Computed values

formula, space group, system, functional, remark, result
YSc2InN4, "Cm, #8", -, PBEsol, -, directionally averaged hole effective mass (harmonic mean) 0.616 m0; modulus of rigidity (Hill average) 117.0 GPa; Young's modulus (Voigt–Reuss–Hill average) 290.5 GPa; Poisson's ratio (Hill) 0.241; polycrystalline P-wave velocity 7.638 km/s
cubic double perovskite Ba2YNbO6, -, +0.8% biaxial strain in the (001) plane, r2SCAN, doubtful, average electron effective mass 0.72 m0